When HfMo2O5 [C2/m] is calculated with r2SCAN, the mean atomic volume is 11.5 Å³ per atom.

When beryllium carbide [Fm$\bar{3}$m] is calculated with diffusion Monte Carlo on cohesion (with LDA's fixed nodes), the atomisation energy per atom calculated with diffusion QMC is 5.05 eV per atom. When Be2C (Fm-3m) is measured, the cohesive energy is 5.12 eV per atom (cubic, atomization energy from thermochemical data at 298 K).